the aqueous scission of the titanium–oxygen bond in Ti(OH)$_3$-OTi(OH)$_3$ (a molecular model for TiO$_2$) by HF in the presence of H$_3$O⁺ (3 further explicit waters, etchant at 1 mol/L, its parts already together, a path on which the metal first binds the new group) was studied in LC-ωPBE-D3(BJ)/SMD//B3LYP-D4 (remark: this method missed its lab check; includes the metal's uptake of water; the metal may hold too few waters; forms with a further bridge, which can be much lower, were left out), where its G$_{rel}$ of the reactant complex (RC) at 25 °C, with the infinitely separated reactants set to zero equals -35.0 kJ mol⁻¹, its Gibbs free energy of the first transition state (Ti-F bond formation and H transfer) relative to the separated reactants at 25 °C equals -21.7 kJ mol⁻¹, its relative Gibbs energy ΔG of the intermediate (bond uncleaved, incoming non-water group bound to the metal, 25 °C, separated reactants as zero) equals -76.2 kJ mol⁻¹ and its ΔG of the product complex vs. separated reactants (25 °C) equals -38.5 kJ mol⁻¹.
Within r2SCAN, a Zn atom (bonded to 5 O; 3.94 Å from the defect) at interstitial H (charge -1; as H on metal; nearest metals Ga at 1.6 Å, In at 2.0 Å, In at 3.1 Å, In at 3.3 Å and In at 3.4 Å) in amorphous multicomponent oxide with In, Ga and Zn cations in a mole ratio of 4:1:1 (remark: not checked against measurements; a learned potential made the glass; usually not the lowest form at this charge; includes a lasting rearrangement of the glass; without the cell's charged background, about 0.2 eV higher per unit of positive charge; with the core hole its sign may differ) is found to have an initial-state Zn 1s binding energy relative to the average for zinc in the defect-free film of -0.10 eV and a Zn 1s binding energy shift without final-state effects, relative to the same atom in the absence of the defect of 0.05 eV.
Within r2SCAN, an added Pt atom in NiSi2 [Fm-3m] (having taken the site of one Ni, which it pushed off) is found to have a Bader charge on Pt of -2.17 e, a Pt site moment, m(Pt) of 0 Bohr magnetons, a trace of the relaxation volume tensor of 15.9 Å3, a nearest Pt–Si separation of 2.44 Å and a nearest Pt–Ni separation of 2.82 Å.
Within r2SCAN ΔSCF, an O atom (neighbours Ga at 1.90 Å (which has 4 O), Ga at 1.96 Å (4 O), In at 2.13 Å (5 O)) in amorphous ternary oxide containing indium and gallium in a mole ratio of 1 to 1 (defect-free, quenched sample 8) (remark: not checked against measurements; a learned potential made the glass) is found to have an O 1s XPS binding energy shift vs. the mean over O atoms in the defect-free film of 0.22 eV.
Within HSE06, zirconium substituting for molybdenum next to one hydrogen adatom in free-standing monolayer 2H-MoTe$_2$ (remark: the same atoms are lower as another defect; such values missed their lab check) is found to have a transition level ε(0/+) measured from the VBM of -0.10 eV, a transition level ε(0/+) measured down from the CBM of 1.67 eV, an absolute (+1/0) transition level (vacuum level = 0) of -5.32 eV, a transition level ε(-/0) measured from the VBM of 0.60 eV, a transition level ε(-/0) measured down from the CBM of 0.97 eV and an absolute (0/-1) transition level (vacuum level = 0) of -4.62 eV.
An In atom (bonded to 6 O; 3.95 Å from the defect) at an O vacancy holding two H (charge +2; as one H on metal and a hydroxyl; the missing O was bonded to 1 Ga and 3 Zn; nearest metals Zn at 1.9 Å, Zn at 2.0 Å, Zn at 2.3 Å, Ga at 3.1 Å and Zn at 3.4 Å) in amorphous multicomponent oxide with In, Ga and Zn cations in a mole ratio of 2:1:3 was studied in r2SCAN (remark: not checked against measurements; a learned potential made the glass; without the cell's charged background, about 0.2 eV higher per unit of positive charge; with the core hole its sign may differ), where its initial-state In 1s binding energy relative to the average for indium in the defect-free film equals 0.16 eV and its In 1s binding energy shift without final-state effects, relative to the same atom in the absence of the defect equals -0.04 eV.
Within r2SCAN with a full core hole, an O atom (neighbours Ga at 1.88 Å (which has 4 O), Ga at 1.88 Å (5 O), In at 2.07 Å (5 O); 3.93 Å from the defect) at an O vacancy (charge 0; the missing O was bonded to 2 In, 1 Ga and 1 Zn; nearest metals Zn at 1.5 Å, In at 1.9 Å, Ga at 2.1 Å, In at 3.0 Å and Ga at 3.6 Å) in amorphous InGaZnO$_4$ quenched at 3 K/ps (1 eV broadening, energy scale calibrated to ZnO's measured peak) (remark: not checked against measurements; a learned potential made the glass; includes a lasting rearrangement of the glass) is found to have a cross section at the 1st of 2 maxima in the O K-edge NEXAFS spectrum of 0.63 Mb and a σ$_{abs}$ at O K-edge peak 2 of 2 of 1.39 Mb.
Within TASK on r2SCAN geometries, the P6₃mc phase of GaN with 1.39% of its gallium atoms replaced by hafnium (6.1×10²⁰ cm⁻³) (periodic array of neutral dopants, at the undoped r2SCAN lattice, no spin-orbit coupling) (remark: not checked against measurements) is found to have an ε$_F$ − ε$_c$ of 0.930 eV.
Within LAK on r2SCAN geometries, InAlP2 (P-4m2) with Cd on 6.25% of the In sites (6.8×10²⁰ cm⁻³) (ordered alloy, periodic array of neutral dopants, at the undoped r2SCAN lattice, no spin-orbit coupling) (remark: not checked against measurements) is found to have an E$_c$(0.21 of Γ→Z) − E$_{CBM}$ in the undoped host of 0.137 eV, a variation with doping of E$_c$ − E$_{CBM}$ for the valley at 0.21 of the way from Γ to Z of 0.000 eV, an energy of the R conduction valley above the CBM, undoped host of 0.323 eV and a shift on doping of the R conduction valley relative to the conduction band minimum of 0.003 eV.
the nonpolar orthorhombic Pbcn polymorph of Hf$_{0.75}$Zr$_{0.25}$O$_2$ at an Mg cation fraction of 6.25% and a compensating O-vacancy site fraction of 3.12% (stress-free, one quasi-random Hf23Zr7Mg2O62 cell) was studied in r2SCAN+rVV10, where its mean Bader charge on Mg atoms equals 1.76 e, its mean Bader charge on Hf atoms equals 2.73 e, its mean Bader charge on Zr atoms equals 2.69 e and its mean Bader charge on O atoms equals -1.37 e.
Within PBEsol on rescaled r2SCAN geometries, O trapped at a vacancy of C in cubic TiC (titanium carbide) [#225] (O next to 6 Ti, including the vacancy's formation, O taken from H2O with release of H2, removed C referred to the pure element) (remark: not checked against measurements) is found to have a solution energy without ZPE correction of -1.74 eV and an E$_{sol}$ incl. r2SCAN ZPE of -1.96 eV.
Within RPBE//rev-vdW-DF2, the reaction SiIOCH(CH$_3$)$_2$* → CH$_3$CH(CH$_3$)O* + SiI* on Si/Ti-terminated C54-TiSi$_2$(131) (axes a < b < c) (remark: not checked against measurements) is found to have a reaction energy with each species adsorbed separately of -0.49 eV.
A Ca$_{i}$ center in Si (silicon) (charge 0, spin 1, about C3v symmetry, nucleus: Si with 4 Si at 2.34 to 2.49 Å and 1 Ca at 2.82 Å, 2.82 Å from the atom with the most spin, mean of 3 alike) was studied in DD-PBE0 on HSE06 geometries (remark: probably depends on the cell's size; the isotropic part lacks core polarization), where its Si-29 contact hyperfine constant equals 2.10 MHz and its A$_{dip}$(²⁹Si) (A∥ = A$_{iso}$ + 2A_dip) equals -0.86 MHz.
an O vacancy with added H near the interface of Al2O3 on 4H-SiC(0001) (0.8 Å into the amorphous Al2O3 from interface 1, the Si face, (0001), of 4H-SiC against Al2O3) was studied in r2SCAN (remark: one site in one model; not checked against measurements), where its binding energy E$_b$ referenced to an isolated H atom, positive for a bound state, with the defect charge unchanged at +1 equals 3.88 eV.
the aqueous cleavage of the Si-Cl bond of Si(SiH3)3-Cl (a cluster model of silicon after a halogen's etch) by HO2⁻ (keeping its O-O bond) (3 further explicit waters, etchant at 1 mol/L, associative path) was studied in ωB97M-V/SMD//B3LYP-D4 (remark: this method missed its lab check; the change with temperature is unreliable; rough, as its top isn't a saddle), where its overall free-energy barrier ΔG‡ (80 °C, largest climb from the reactants or any earlier minimum) equals 24.2 kJ mol⁻¹ and its lg(k/s⁻¹) per bond from Eyring theory at 80 °C and c(etchant) = 1 mol/L equals 9.3.
Within r2SCAN+rVV10, single Sc atom on freestanding 1T-HfSe$_2$ monolayer with two Se vacancies at nearest sites on opposite faces (remark: this method missed its lab check; may not be converged; the empty opening is metastable) is found to have a ΔE$_{TS}$ for atom permeation, referenced to the gas-phase atom of -2.78 eV, a relative energy of the pass-through transition state (zero: Sc atom in its bulk) of 1.41 eV and an energy relative to an adatom on the pristine sheet at the transition state for passing through of 1.16 eV.
Mn_5 adsorbed on TMS-functionalized α-cristobalite SiO$_2$(101) (2.4 O-TMS and 2.4 OH groups per nm²) was studied in r2SCAN+rVV10 (remark: this method missed its lab check; reactions weren't searched for, so a lower one may exist), where its ΔE (surface-bond-breaking vs lowest-energy intact configuration) equals -1.85 eV.
Within r2SCAN, β-Ga$_2$O$_3$:Mn (C2/m) with [Mn] = 3.2×10²¹ cm⁻³ (8.33% of the Ga sites) (periodic array of neutral dopants, site beside 6 O, at the undoped r2SCAN lattice, site symmetry m, no spin-orbit coupling) (remark: not checked against measurements; another form is close in energy, and other methods may prefer it) is found to have a computed mean energy of the 2nd-lowest spin-majority impurity band within the band gap above the VB edge of 2.70 eV, a computed bottom of the second majority-spin impurity band from the bottom of the gap, above the valence-band edge of 2.49 eV, a computed E$_{max}$ of the second-lowest majority-spin gap-state band above the VB edge of 2.80 eV, a fractional occupancy of the second-lowest impurity band in the band gap, majority spin of 0.0 %, a localisation on Mn of the next-to-lowest majority-spin impurity band in the gap of 65 % and a 2nd-lowest majority-spin in-gap IB weight on Mn's neighbors of 27 %.
antipolar orthorhombic (Pbca) HfO2 with Mg on 6.25% of the cation sites and Ta on 12.5% of the cation sites (stress-free, one quasi-random Hf26Ta4Mg2O64 cell) was studied in PBEsol (remark: not checked against measurements), where its shortest lattice parameter of the pseudocubic cell equals 4.969 Å, its b$_{pc}$ (a$_{pc}$ ≤ b$_{pc}$ ≤ c$_{pc}$) equals 5.030 Å and its longest pseudocubic lattice parameter equals 5.197 Å.
Within optB88-vdW//rev-vdW-DF2, Zr(CH3O)(MeCp) adsorbed on Al-terminated D023-ZrAl3(110) (remark: the same calculation in rev-vdW-DF2 missed its lab check) is found to have an energy of formation from Zr(s), CH$_4$(g), H$_2$O(g) and H$_2$(g) of 3.14 eV.
chlorine substituting for oxygen in amorphous gallium zinc oxide with Ga:Zn = 1:1 was studied in HSE06 (remark: a learned potential made the glass; not checked against measurements; a lower hop is often missed; one hop doesn't show how mobile it is), where its spread (standard deviation) across sites of the lowest one-hop diffusion barrier of Cl, charge +1 equals 0.57 eV.
Within BEEF-vdW on rescaled rev-vdW-DF2 geometries, tetragonal MoSi$_2$(110) (Mo/Si-terminated) with H in a subsurface interstitial site (1.9 H atoms/nm², most stable site up to 2.15 Å deep) (remark: the same calculation in rev-vdW-DF2 missed its lab check on pure metals) is found to have a ΔE$_{abs}$ for ½ H$_2$(g) → H(abs) (exothermic negative) of 1.05 eV and an energy difference ΔE with respect to H at the surface adsorption site of 1.17 eV.
Within r2SCAN+rVV10//rev-vdW-DF2, the dissociation of adsorbed SiHBr into adsorbed SiBr and adsorbed H on the Si-terminated (021) surface of ZrSi$_2$ (c < a < b setting) (remark: the same calculation in rev-vdW-DF2 missed its lab check) is found to have a forward activation barrier from the adsorbed reactant of 0.30 eV.
A Co$_{Si}$ center in orthorhombic Si$_2$N$_2$O (disilicon dinitride oxide) [#36] (charge -2, spin 3/2, about C1 symmetry, nucleus: N with 2 Si at 1.65 Å and 1 Co at 1.96 Å, 1.96 Å from the atom with the most spin, the lower in isotropic coupling's size of 2 such) was studied in HSE06 (remark: the sign means little, as η is near 1), where its quadrupolar coupling constant C$_Q$ for nitrogen-14 equals -1.23 MHz and its asymmetry parameter of the electric-field-gradient (EFG) tensor equals 0.94.